DFT results

| crystal | system | functional | O-H distance in the transition state (breaking bond) [Å] | magnitude of the transition state's imaginary frequency (rigid slab) [cm-1] | net Bader charge on the adsorbate in the transition state [e] | zero-point correction to the forward barrier [eV] |
|---|---|---|---|---|---|---|
| dissociation of adsorbed HCOOH into adsorbed HCOO and H on Cl-precovered Ru(0001) (5.9 Cl atoms per nm²) | simulation cell of 1.02 nm² in the surface plane | rev-vdW-DF2 | 1.48 | 829 | -0.43 | -0.20 |